ordered ScIn0.5Al0.5O3 (R3)
functional: MACE-MPA-0 (machine-learned potential)
K0: 168 GPa